Sb adatom on a free-standing GaS monolayer containing a single top-layer S vacancy (adatom site after deposition from below) was studied in r2SCAN+rVV10, where its electrons lost by Sb according to Bader charge analysis equals 0.04 e, its Hirshfeld-partitioned spin magnetization on Sb equals 2.79 Bohr magnetons, its total magnetisation equals 3 Bohr magnetons and its r_min(Sb–S) equals 3.82 Å.

An O atom (neighbours In at 2.13 Å (which has 5 O), Ga at 2.17 Å (5 O), In at 2.21 Å (5 O), In at 2.25 Å (6 O); 2.35 Å from the defect) at an O vacancy (charge +2; the missing O was bonded to 3 In and 1 Zn; nearest metals In at 2.2 Å, In at 2.4 Å, Zn at 2.5 Å, In at 2.5 Å and Zn at 3.1 Å) in InGaZnO4 with an amorphous structure (spectral broadening 1 eV, measured ZnO peak used as the energy calibration standard) was studied in r2SCAN with a full core hole (remark: not checked against measurements; a learned potential made the glass), where its O K-edge absorption cross section at the 1st of 2 peaks equals 1.05 Mb and its σ_abs at O K-edge peak 2 of 2 equals 0.77 Mb.

A surface Si atom (bonded to 3 Si, and to B of the adsorbate; 0.2 Å below the adsorbate-free surface's top heavy atom) beside reacted BMe3 (split into C2H6B (on Si) and CH3 (on Si)) on bare Si(100), with buckled dimers (p(2×2)) (coverage 0.85 per nm²) was studied in HSE06 ΔSCF on r2SCAN+rVV10 geometries (remark: its lab check passed, but had no case like this; other products may be lower), where its Si 2p3/2 binding energy (referenced to the vacuum level of the adsorbate-free surface, calibrated to one measured line) equals 104.19 eV and its ΔEB(Si 2p3/2) relative to the substrate line equals -0.10 eV.

An O atom (bonded to 3 Ga at 1.86 to 1.93 Å) in amorphous In-Ga oxide (In:Ga = 1:2) (defect-free, quenched sample 2) was studied in LAK on r2SCAN geometries (remark: such values missed their lab check; a learned potential made the glass), where its electric quadrupole coupling constant C_Q of the O-17 nucleus equals 5.19 MHz.

BHOC(CF3)(CHC(CF3)(O))* → BOC(CF3)(CHC(CF3)(O))* + H* on Rh(211) was studied in harmonic transition-state theory on rev-vdW-DF2 (remark: this method missed its lab check on barriers), where its log10 k_fwd (s⁻¹) at 200 °C equals 12.0, its log10 k_fwd (s⁻¹) at 300 °C equals 12.2, its log10 k_fwd (s⁻¹) at 400 °C equals 12.4 and its log₁₀(k_−1/s⁻¹), reverse step, per site with θ = 1 for each reacting adsorbate, T = 300 °C equals 5.6.

aqueous [TaO(C2H4NO2)(OH)3]⁻ (distorted octahedral, singlet, ligand bound by 1 amine N and 1 carboxyl O; ligand, in any protonation state: glycinate) was studied in ωB97M-V/SMD//B3LYP-D4 with no outer waters, where its E_HOMO equals -10.044 eV, its E(LUMO) (may correspond to a diffuse state) equals 0.869 eV, its continuum solvation free energy ΔG_solv equals -326.7 kJ/mol and its total dipole moment (COM origin) equals 7.34 D.

Within RPBE//rev-vdW-DF2, NiP (nickel monophosphide) (space group Pbca, #61) (remark: not checked against measurements) is found to have a heat of formation at 298 K from solid nickel and black phosphorus, with harmonic phonons of -0.427 eV atom⁻¹.

An O atom (neighbours Zn at 1.97 Å (which has 4 O), Zn at 2.00 Å (4 O), Zn at 2.01 Å (4 O), Zn at 2.03 Å (4 O)) in amorphous In-Ga-Zn-O (In:Ga:Zn = 1:1:2) (quenched structure 3, no defects) was studied in HSE06 ΔSCF on r2SCAN geometries (remark: not checked against measurements; a learned potential made the glass), where its O 1s core-level binding energy shift relative to the O average in the defect-free film equals -0.30 eV.

Within HSE06 ΔSCF on r2SCAN+rVV10 geometries, a Cl atom (bonded to In; accepting an H bond from O) of intact adsorbed InCl3 on amorphous SiO2 surface at a coverage of 4.1 OH per nm² (adsorbed at an areal density of 0.69/nm²) (remark: not checked against measurements; one small patch, and a learned potential made the glass; the surface is metastable, as it has a lower form) is found to have a ΔBE(Cl 2p3/2) vs. Cl bonded to In in InCl3(g) of -0.96 eV.

Within PBE0-D3(BJ)//ωB97X-D3(BJ), gaseous ZnCl(Me-amd) (name: chloro(N,N'-dimethylacetamidinato)zinc) (remark: not checked against measurements) is found to have a VIE of 7.91 eV, a first adiabatic ionization energy of 7.69 eV, an EA (adiabatic) of 0.14 eV and a VDE of the anion of 1.31 eV.

an O vacancy with added N near the interface of amorphous HfO2 on amorphous In3GaZn2O8 (0.5 Å into the amorphous In3GaZn2O8 from interface 1) was studied in HISS (remark: one site in one model; a metastable level in HSE06; the same calculation in HSE06 missed its lab check), where its (+1/0) charge transition level above the VBM of amorphous In3GaZn2O8 equals 1.70 eV.

atomic Cl adsorbed on Si-terminated MnP-type RhSi(011) (axes b < a < c) was studied in detailed balance with unit sticking on rev-vdW-DF2 (remark: this method missed its lab check on binding energies), where its desorption rate constant at 200 °C, log10(k/s⁻¹) equals -24.1, its desorption rate constant at 300 °C, log10(k/s⁻¹) equals -17.5 and its desorption rate constant at 400 °C, log10(k/s⁻¹) equals -12.8.

Within DFT-r2SCAN, an O atom (of a hydroxyl; neighbours Ga at 1.88 Å (which has 5 O), In at 2.42 Å (5 O); H at 0.972 Å; 0.97 Å from the defect) at interstitial H (charge -1; as a hydroxyl; nearest metals Ga at 2.4 Å, In at 2.8 Å, In at 2.9 Å, In at 3.1 Å and Ga at 3.1 Å) in amorphous In-Ga-Zn-O (In:Ga:Zn = 3:2:1) (remark: not checked against measurements; a learned potential made the glass; metals trap two of the electrons, and in HSE06 such forms are almost never as stable as charge +1; includes a lasting rearrangement of the glass; without the cell's charged background, about 0.2 eV higher per unit of positive charge; with the core hole its sign may differ) is found to have an initial-state O 1s core-level binding energy shift relative to the O average in the defect-free film of 0.22 eV and an initial-state O 1s core-level shift (CLS) from the same atom's binding energy in the pristine structure of 0.82 eV.

The reaction Cl* + H* → HCl(g) (recombinative desorption) at the two atoms of one dimer (Ge-Cl and Ge-H) on otherwise clean Ge (001)-2×1 surface with −3.0% in-plane lattice strain (lateral cell area of 2.41 nm²) was studied in HSE06-D3(BJ)//r2SCAN+rVV10 (remark: not checked against measurements), where its reaction energy to the separated products equals 1.87 eV, its ΔE_rxn (adsorbed products, before desorption) equals 1.53 eV and its E_des (product) equals 0.34 eV.

Within HSE06 ΔSCF on r2SCAN+rVV10 geometries, a C atom (in C4H12NSi; bonded to 2 H, N and C; one of 2 alike) of the adsorbed product of the step O-H* + SiH2(NEt2)2 → O-SiH2(NEt2)* + HNEt2 on hydroxylated monoclinic ZrO2(-111), with 4.5 bridging OH per nm² (coverage 0.75 per nm²) (remark: its lab check passed, but had no case like this; the product may have lower forms) is found to have a C 1s binding energy (referenced to the vacuum level of the adsorbate-free surface, calibrated to one measured line) of 290.74 eV.

Within DD-RSH-CAM, Sc on Sn's site in α-SnO (space group P4/nmm) is found to have a nearest-neighbour Sc–O distance, charge state +1 of 2.03 Å and an off-centre displacement of the Sc atom at charge +1 of 0.30 Å.

Within scalar-relativistic r2SCAN, an isolated pair of neutral He and Cs atoms (lowest electronic state found, relative to the separate atoms) (remark: not checked against measurements) is found to have an E_int at R = 0.1 Å of 7345.6 eV, an E_int at R = 0.125 Å of 5093.4 eV, an E_int at R = 0.15 Å of 3736.2 eV, an E_int at R = 0.2 Å of 2231.2 eV, an E_int at R = 0.25 Å of 1428.7 eV and an E_int at R = 0.3 Å of 955.9 eV.

Within r2SCAN ΔSCF on r2SCAN+rVV10 geometries, a surface Al atom (bonded to 6 Ni and 4 Al, and to O of the adsorbate; level with the adsorbate-free surface's top heavy atom; one of 2 alike) beside intact adsorbed OH on bare NiAl(110) surface (adsorbed at an areal density of 1.08/nm²) (remark: its lab check passed, but had no case like this; its calibration, in a metal, may not carry over) is found to have a BE(Al 2p3/2) relative to the Fermi edge with single-line experimental calibration of 72.91 eV.

Within binary-encounter-Bethe (BEB) theory on Hartree-Fock orbitals with an ωB97M-V threshold, gaseous Mo(tBu)F5 (name: (tert-butyl)pentafluoromolybdenum) (remark: not checked against measurements; Hartree-Fock's electronic state may differ from DFT's) is found to have a total electron-impact ionization cross section at 100 eV of 17.2 Å², a total electron-impact ionization cross section at 200 eV of 15.2 Å², a total electron-impact ionization cross section at 500 eV of 9.71 Å² and a total electron-impact ionization cross section at 1000 eV of 6.10 Å².

Within PBEsol ΔSCF on r2SCAN+rVV10 geometries, a C atom (in C10H14CuO4; bonded to O and 2 C, and to Mo of the surface; one of 2 alike) of the adsorbed product of the step Cu(acac)2 → Cu(acac)* + acac* on bare Mo(110) (coverage 0.89 per nm²) (remark: its lab check passed, but had no case like this; the product may have lower forms) is found to have a BE(C 1s) relative to the Fermi edge with single-line experimental calibration of 286.09 eV.

The reaction Si-CH3 + H2 → Si-H + CH4 of one molecule with one Si-CH3 bond in Si27C18O45H54 model of organosilicate glass (SiCOH) with a methyl-to-silicon ratio of 2:3 (a single typical 1.83 Å bond between the attacked Si (bound to 3 O, 1 C) and the leaving C (bound to 3 H, 1 Si, angles to the bond 109°, 110°, 113°)) was studied in rev-vdW-DF2 on r2SCAN+rVV10 geometries (remark: not checked against measurements; the glass is a bond-switching model), where its insertion energy of the intact molecule from the gas phase to a site beside the bond in the empty glass equals -0.12 eV.

interstitial C near the interface of SiO2 on 4H-SiC(11-20) (2.2 Å into the amorphous SiO2 from interface 1, bonded to 1 O + 1 Si at charge +2, bonded to 1 O + 2 Si at charge -2) was studied in DFT-r2SCAN (remark: one site in one model; includes a wider rearrangement of the stack; the defect moves or rebonds away from this site; the same calculation in HSE06 missed its lab check), where its Hubbard U of the defect level, U_eff, with q = +1 as the middle charge state equals 0.78 eV.

solid Mo(C11H19N2)2(NtBu)O (C11H19N2 has SMILES CC(C)(C)c1cc(C(C)(C)C)[n-]n1) (molecular crystal, space group P-1, 2 formula units per primitive cell) was studied in rev-vdW-DF2 (remark: this method missed its lab check on differences between like compounds; this functional's sublimation energies depend on the pseudopotentials), where its static sublimation energy without vibrational contributions equals 158.7 kJ/mol, its sublimation enthalpy at 298 K, estimated as the static lattice energy magnitude minus 2RT equals 153.7 kJ/mol, its ΔE (crystal → unrelaxed gas-phase molecules) equals 171.0 kJ/mol and its energy of the gas-phase optimised molecule relative to the isolated molecule in its crystal conformation equals -12.3 kJ/mol.

Within r2SCAN+rVV10 on rescaled rev-vdW-DF2 geometries, inward diffusive transport of nitrogen at the stepped (211)-oriented Ir surface (1.4 N/nm², most stable surface site → most stable subsurface site within the top 2.15 Å) is found to have an overall energy barrier without zero-point correction of 2.50 eV.